DFT results

## lone tin atom on a free-standing one-layer GaSe membrane with one missing Se atom in the top face, where the adatom comes to rest after approaching the upper face
r2SCAN+rVV10 results
atoms-in-molecules (AIM) charge on Sn: 0.16 e
μ_Sn (Hirshfeld): 0.70 μB
net spin moment: 2 μB
minimum Sn–Ga separation: 2.83 Å

## copper (Fm-3m), (110) cleavage through a layer of substitutional Sn on Cu sites, 1 Sn per 4 primitive in-plane unit cells (planar density 2.77 × 10¹⁴ cm⁻²), electrically neutral cell, fracture plane between layers 1.26 Å apart, Sn inside the crystal before fracture
r2SCAN results
partial charge on tin from Bader analysis: 0.37 e
nearest Sn–Cu separation: 2.585 Å
out-of-plane expansion at the sheet: 0.19 Å

## bare rutile-phase SnO2 (110) substrate, surface Sn atom (bonded to 5 O; 1.6 Å below the surface's top heavy atom; one of 6 alike)
r2SCAN on r2SCAN+rVV10 geometries results
Bader effective charge of tin in the ground state: 2.48 e

## TiSi2 (Fddd), Sn on Si's site
r2SCAN results
partial charge on tin from Bader analysis: -0.29 e
atomic magnetic moment of tin: 0.0 μB
defect relaxation volume: 10.5 Å3
nearest Sn–Ti separation: 2.64 Å
nearest Sn–Si separation: 2.66 Å

## α-cristobalite SiO2(101) with 4.9 Q³ silanols/nm², Sn atom (in a molecule with no bond to the surface; bonded to 4 N) of intact adsorbed Sn(NMe2)4, adsorbate coverage of 0.61 per nm²
r2SCAN on r2SCAN+rVV10 geometries results
Bader effective charge of tin in the ground state: 2.07 e
Bader charge on Sn in the core-hole state, including the charge of the hole: 2.26 e
adsorbate's uptake of Bader electrons in response to core ionisation (overstates the charge transfer): 0.09

## interstitial Sn in amorphous BN with sp²-hybridized bonding, net charge +1, mean of the cells
r2SCAN results
remark: the glass is a bond-switching model; charge or spin leaves the guest in some cells
Bader charge of Sn in the initial-state minimum before the hop: 1.03 e
total spin moment at the initial state (IS) of the hop: 1 μB
dNN(Sn) in the initial state of migration: 2.13 Å
strain energy of the amorphous host at the initial state of the hop: -1.33 eV

## carbon (Fd-3m), substitutional Sn on the C site at the (111) intrinsic stacking fault, charge state 0
r2SCAN (VASP) results
Q_Bader(Sn), site nearest the fault plane: 1.7 e
closest tin–carbon contact at the position nearest the plane of the fault: 1.888 Å
off-center displacement of Sn at the site closest to the fault plane: 0.02 Å
tin Bader net charge away from the fault (bulk-like site): 1.7 e
smallest tin–carbon separation well away from the fault: 1.880 Å
Sn off-site displacement (far from the fault plane): 0.01 Å

## Sn atom occupying an W site in amorphous W2N, site-averaged
r2SCAN results
remark: a learned potential made the glass
atoms-in-molecules (AIM) charge on Sn: 0.01 e
Bader atomic volume of Sn: 17.4 Å3
local moment on the Sn atom: 0.0 μB
nearest-neighbor distance of Sn: 2.58 Å

## Sn adatom on free-standing 1H-WS2 monolayer with a WS_3 vacancy cut from the upper face, one W removed with three of its S neighbours, initial adsorption site, atom arriving from below
r2SCAN+rVV10 results
atoms-in-molecules (AIM) charge on Sn: 0.68 e
μ_Sn (Hirshfeld): 0.00 μB
net spin moment: 0 μB
minimum Sn–S separation: 2.70 Å
minimum Sn–W separation: 3.19 Å